Calculated properties

Formula  Symmetry  System  Method  Remark  Result
TiAu  -  (110) thin film, ca. 7 Å thick  DFT (PBEsol)  -  mean density of states in a window of roughly ±0.2 eV centred on EF 1.079 states/eV per atom; spin polarization near the Fermi level 25.66 %; largest on-site spin moment 0.694 Bohr magnetons
PdNiGeSi (010) surface  Pmc21  film 6.1 angstroms in thickness  DFT (PBE)  -  mean density of states in a window of roughly ±0.2 eV centred on EF 0.537 states/eV per atom
ordered Ta0.75Nb0.25S2  P-3m1  nanosheet, number of layers: 2  optB88-vdW  doubtful  mean density of states in a window of roughly ±0.2 eV centred on EF 0.507 states/eV per atom
InGaBAs3  P3m1  -  r2SCAN meta-GGA  -  mean density of states in a window of roughly ±0.2 eV centred on EF 0.036 states/eV per atom
ordered Hf0.5Ti0.5Si (010) surface  P21/m  film 9.2 angstroms in thickness  r2SCAN meta-GGA  -  mean density of states in a window of roughly ±0.2 eV centred on EF 0.410 states/eV per atom
MnP-type PdSi (100) surface  Pnma  film 13.9 angstroms in thickness  DFT-LDA  -  mean density of states in a window of roughly ±0.2 eV centred on EF 0.377 states/eV per atom
InTe  Fm-3m  (110) surface, 4.4 Å film  DFT (PBEsol)  doubtful  mean density of states in a window of roughly ±0.2 eV centred on EF 0.444 states/eV per atom
MoVS4  Pmma  nanosheet, 1-layer-thick film  optB88-vdW  -  mean density of states in a window of roughly ±0.2 eV centred on EF 0.558 states/eV per atom
full-Heusler VMn2Al (110) surface  -  film 4.1 angstroms in thickness  r2SCAN meta-GGA  doubtful  mean density of states in a window of roughly ±0.2 eV centred on EF 0.530 states/eV per atom; spin polarization near the Fermi level -25.62 %; largest on-site spin moment 3.091 Bohr magnetons
IrPtGeSi  Pmn21  (100) surface, 10.8 Å film  r2SCAN meta-GGA  -  mean density of states in a window of roughly ±0.2 eV centred on EF 0.344 states/eV per atom
Fe3Si  Fm-3m  (110) surface, 3.9 Å film  DFT (PBEsol)  -  mean density of states in a window of roughly ±0.2 eV centred on EF 1.110 states/eV per atom; spin polarization near the Fermi level -40.22 %; largest on-site spin moment 2.567 Bohr magnetons
Zr2AlN3  I4/mmm  (001) surface, 20.0 Å film  revPBE  -  mean density of states in a window of roughly ±0.2 eV centred on EF 0.268 states/eV per atom
Co2NiSi6  I4/mmm  (100) surface, 5.7 Å film  r2SCAN+rVV10  -  mean density of states in a window of roughly ±0.2 eV centred on EF 0.472 states/eV per atom
ordered W0.6Mo0.4  Fmmm  -  optB88-vdW  -  mean density of states in a window of roughly ±0.2 eV centred on EF 0.549 states/eV per atom
ordered PtGe0.5Si0.5  -  (010) thin film, ~12 Å thick, indexed on the ordered crystal's axes, outermost Ge replaced by Pd  DFT (PBEsol)  -  mean density of states in a window of roughly ±0.2 eV centred on EF 0.321 states/eV per atom
LaAu (010) surface  Cmcm  film 22.7 angstroms in thickness  r2SCAN meta-GGA  -  mean density of states in a window of roughly ±0.2 eV centred on EF 0.771 states/eV per atom
ordered W0.5Mo0.5N  Imm2  -  DFT (PBE)  -  mean density of states in a window of roughly ±0.2 eV centred on EF 0.515 states/eV per atom; average Fermi velocity 5.883 10⁵ m/s
ZrTi5N6 (010) surface  C2/m  film 4.6 angstroms in thickness  r2SCAN+rVV10  -  mean density of states in a window of roughly ±0.2 eV centred on EF 0.456 states/eV per atom
Si2CGe  P3m1  -  DFT (PBEsol)  -  mean density of states in a window of roughly ±0.2 eV centred on EF 0.168 states/eV per atom
CuInO2  R3m  -  DFT (PBE)  -  mean density of states in a window of roughly ±0.2 eV centred on EF 0.400 states/eV per atom; average Fermi velocity 1.845 10⁵ m/s
ZrTaS2Se2  Pm  nanosheet, number of layers: 2  r2SCAN+rVV10  doubtful  mean density of states in a window of roughly ±0.2 eV centred on EF 0.396 states/eV per atom
CdPb  R-3m  (11-20) surface, 6.8 Å film  DFT-LDA  -  mean density of states in a window of roughly ±0.2 eV centred on EF 0.446 states/eV per atom
TiCu2  Cmcm  (001) surface, 8.7 Å film  DFT (PBEsol)  -  mean density of states in a window of roughly ±0.2 eV centred on EF 0.713 states/eV per atom
Ir2Co3 (001) surface  Immm  film 12.9 angstroms in thickness  DFT (PBE)  -  mean density of states in a window of roughly ±0.2 eV centred on EF 1.465 states/eV per atom; spin polarization near the Fermi level -27.87 %; largest on-site spin moment 1.722 Bohr magnetons